At the PBEsol level, Cd3SSeTe (Cm) (Cm ordering, 57% unlike pairs) shows a relative energy vs. the Cm ordering with 71% heteroatomic pairs of 1.700 meV/atom.